{"formula": "ordered W0.5Mo0.5N", "sg": "Pmc2_1", "xc": "PET-OMat-S (machine-learned potential)", "energy of formation [eV/atom]": -0.4}
{"formula": "GaAlInP2As", "sg": "Cm", "xc": "GFN1-xTB (tight binding)", "volume [Å³/atom]": 23}
{"formula": "CdZnSeTe", "sg": "R3m", "case": "(11-20) surface, 6.6 Å film", "xc": "PBE", "mean distance to the nearest neighbour [Å]": 2.534, "distance between the film's outermost nuclei [Å]": 4.711, "shortest distance between two atoms [Å]": 2.407}
{"formula": "ordered Al0.5Ga0.5P", "sg": "P-4m2", "xc": "PBE0", "remark": "doubtful: it includes the strain energy of another functional's geometry", "energy of mixing from AlP and GaP in the F-43m structure [meV/atom]": 2.516}
{"formula": "SnBiSbS4", "case": "sheet", "xc": "PBE+D3(BJ)", "calculated widest gap near the Fermi level [eV]": 0.688, "calculated gap between filled and empty levels [eV]": 0.688}
{"formula": "Al6As4SbP", "sg": "Cm", "xc": "PBE", "hole mass (harmonic mean over directions) [m_e]": 0.239, "shear modulus (Hill average) [GPa]": 38.53, "Young's modulus (Hill average) [GPa]": 96.71, "highest zone-centre vibration of the computed cell [cm⁻¹]": 388.2, "energy of mixing from Al3As2Sb and Al3As2P in the Imm2 structure [meV/atom]": 9.679}
{"formula": "GaSe", "case": "freestanding sheet", "xc": "PBEsol", "lattice constant a [Å]": 3.746, "lattice constant b [Å]": 6.479, "mean distance to the nearest neighbour [Å]": 2.445, "height between the outermost atoms [Å]": 4.776, "mean distance from Ga to its 4 nearest neighbours [Å]": 2.452}
{"formula": "Ga2AlPAs2(100) surface", "sg": "I-4m2", "case": "t_film = 7.9 Å", "xc": "PBE+D3", "calculated smallest direct gap [eV]": 1.539}
{"formula": "Si5C", "sg": "P3m1", "xc": "GFN1-xTB (tight binding)", "density of states within about 0.4 eV of the Fermi level [states/eV per atom]": 0.087}
{"formula": "CoIrCl6", "sg": "C2", "xc": "HSE06", "calculated smallest direct gap [eV]": 2.426}
{"formula": "hafnon (HfSiO4)", "case": "(110) facet, t_film = 4.7 Å", "xc": "LDA", "remark": "doubtful: it includes the strain energy of another functional's geometry", "surface energy [J/m2]": 1.7}
{"formula": "BiSb3Se2Te4(010) surface", "sg": "Cm", "case": "t_film = 8.4 Å", "xc": "PBE", "electron affinity [eV]": 4.1}
{"formula": "AgTlSe(010) surface", "sg": "Pnma", "case": "t_film = 9.2 Å", "xc": "PBE0@PBE", "ionization energy [eV]": 5.7}
{"formula": "CoAl", "sg": "C2/m", "case": "neutral Al-on-Co antisite, 36-atom cell", "xc": "r²SCAN", "density of states within about 0.4 eV of the Fermi level [states/eV per atom]": 0.538, "spin polarisation near the Fermi level [%]": -27.05, "net spin moment of the cell [μB]": 11.1, "largest spin moment on one atom [μB]": 0.925}
{"formula": "PdAl2", "sg": "Fm-3m", "case": "neutral N in an interstitial position (N_i), 48-site supercell, μ_Al at the Al-rich limit", "xc": "SevenNet-0 (machine-learned potential)", "defect formation energy [eV]": 1.0}
{"formula": "β-brass (CuZn)", "sg": "Pm-3m", "case": "(110) facet, t_film = 6.3 Å", "xc": "PBE", "surface energy [J/m2]": 1.1}